compound, symmetry, case, method, remark, result
Li1 Pt1, #187, "grain-boundary-free, perfectly rough surfaces (p = 0), orientationally averaged", r2SCAN + a Boltzmann size-effect model, not checked against measurements; its bulk resistivity comes from a calculation that missed its lab check, thin-film resistivity at 295 K (5 nm thick) 21.4 μΩ cm; thin-film resistivity at 295 K (10 nm thick) 14.3 μΩ cm; thin-film resistivity at 295 K (20 nm thick) 10.4 μΩ cm; thin-film resistivity at 295 K (50 nm thick) 7.77 μΩ cm
Rh3 W1, #194, "monocrystalline with (10-10) top facet, current flow in the plane of that facet and normal to [0001], zero surface specularity", r2SCAN + a Boltzmann size-effect model, not checked against measurements; its bulk resistivity comes from a calculation that missed its lab check, thin-film resistivity at 295 K (5 nm thick) 37.3 μΩ cm; thin-film resistivity at 295 K (10 nm thick) 30.3 μΩ cm; thin-film resistivity at 295 K (20 nm thick) 26.5 μΩ cm
Lu1 Ni2 Si2, #139, "single-crystalline, (101) top surface, I ∥ [010], specularity parameter p = 0 at all surfaces", r2SCAN + a Boltzmann size-effect model, not checked against measurements; its bulk resistivity comes from a calculation that missed its lab check, thin-film resistivity at 295 K (5 nm thick) 34.4 μΩ cm; thin-film resistivity at 295 K (10 nm thick) 27.3 μΩ cm; thin-film resistivity at 295 K (20 nm thick) 23.7 μΩ cm
L12 ScGa3, Pm-3m, "averaged over orientations, single crystal with fully diffuse surfaces", RPBE + a Boltzmann size-effect model, not checked against measurements; its bulk resistivity comes from a calculation that missed its lab check, thin-film resistivity at 295 K (5 nm thick) 23.2 μΩ cm; thin-film resistivity at 295 K (10 nm thick) 18.6 μΩ cm; thin-film resistivity at 295 K (20 nm thick) 16.3 μΩ cm; thin-film resistivity at 295 K (50 nm thick) 14.9 μΩ cm
α′-Ag3In, Pm-3m, "(110) top surface, current along [001], single crystal with fully diffuse surfaces", r2SCAN + a Boltzmann size-effect model, not checked against measurements; its bulk resistivity comes from a calculation that missed its lab check, thin-film resistivity at 295 K (5 nm thick) 15.0 μΩ cm; thin-film resistivity at 295 K (10 nm thick) 10.4 μΩ cm; thin-film resistivity at 295 K (20 nm thick) 7.93 μΩ cm
Nb1 Rh3, #194, "monocrystalline with (10-11) top facet, current flow in the plane of that facet and normal to [-12-10], zero surface specularity", r2SCAN + a Boltzmann size-effect model, not checked against measurements; its bulk resistivity comes from a calculation that missed its lab check, thin-film resistivity at 295 K (5 nm thick) 23.3 μΩ cm; thin-film resistivity at 295 K (10 nm thick) 16.9 μΩ cm; thin-film resistivity at 295 K (20 nm thick) 13.6 μΩ cm
CsCl-type ScAg, -, "grain-boundary-free, perfectly rough surfaces (p = 0), orientationally averaged", RPBE + a Boltzmann size-effect model, not checked against measurements; its bulk resistivity comes from a calculation that missed its lab check, thin-film resistivity at 295 K (5 nm thick) 29.5 μΩ cm; thin-film resistivity at 295 K (10 nm thick) 23.7 μΩ cm; thin-film resistivity at 295 K (20 nm thick) 20.8 μΩ cm; thin-film resistivity at 295 K (50 nm thick) 19.3 μΩ cm
CrB-type NbB, #63, "grain-boundary-free, perfectly rough surfaces (p = 0), orientationally averaged", RPBE + a Boltzmann size-effect model, not checked against measurements; its bulk resistivity comes from a calculation that missed its lab check, thin-film resistivity at 295 K (5 nm thick) 24.2 μΩ cm; thin-film resistivity at 295 K (10 nm thick) 17.6 μΩ cm; thin-film resistivity at 295 K (20 nm thick) 13.9 μΩ cm; thin-film resistivity at 295 K (50 nm thick) 11.6 μΩ cm